m-HfO2(-111) (bare, then O exchanged for 2 Cl, 5.3/nm²), recoil ejection of HfCl2 from the surface, collective outward surface-normal recoil of 19.99 eV on HfCl2 with its co-shared ligands, 4 Hf-O and 2 Cl-Hf substrate bonds, Hf 5.73 Å below the highest atom, 1.31 nm² cell, 0 K, one trajectory, ejecta = kicked atoms and ligands that came along, less those that separated by r²SCAN molecular dynamics (remark: may be off, as the trajectory didn't conserve energy well) => rise of the leaving fragment at t = 14.58 fs 0.56 Å, rise of the leaving fragment at t = 29.61 fs 1.08 Å, rise of the leaving fragment at t = 45.84 fs 1.58 Å, rise of the leaving fragment at t = 63.32 fs 2.06 Å, rise of the leaving fragment at t = 81.05 fs 2.50 Å, rise of the leaving fragment at t = 105.89 fs 3.04 Å